DFT results

compound, symmetry, theory, remark, result
Pb2SnHf3O9, P4/mmm, MACE-MPA-0 (machine-learned potential), without LO-TO splitting, highest Γ-point phonon frequency 746 cm^-1
HfSnSSe₃, P3m1, PET-OMat-S+D3(BJ) (machine-learned potential), -, K_0 39 GPa